Calculated properties

compound & system & method & remark & result \\
\hline
OH-terminated amorphous SiO₂ (4.1 OH nm⁻²) & band of the antisymmetric Si-O stretch of O bonded to two Si (one mode per cell) at the reacting site before the step O-SiHCl2* + H2O → O-SiHCl(OH)* + HCl (earlier: SiHCl3 binds at O-H and loses Cl as HCl), 1.5 nm² surface cell & r2SCAN+rVV10 & such values missed their lab check in r2SCAN+rVV10; one small patch, and a learned potential made the glass & harmonic wavenumber 1149 cm-1; harmonic wavenumber with D in place of H 1145 cm-1 \\
otherwise hydrogen-saturated 2×1 silicon (001) surface & band of the Si-H stretch of SiH bonded to two Si (one mode per cell) at the reacting site after the step Cl* + H* → HCl(g) (with both atoms from the first of two neighbouring top atoms that aren't dimerised (SiH-Cl and SiH-H); each site atom also has an outer H), 2.4 nm² surface cell & rev-vdW-DF2 & the product may have lower forms & harmonic wavenumber 2088 cm-1 \\